Computed values

- RbIO3 (R3m): r²SCAN, with polar phonons by Feynman's polaron electron large-polaron effective mass 1.094 m_0, Fröhlich polaron mass for holes 3.201 m_0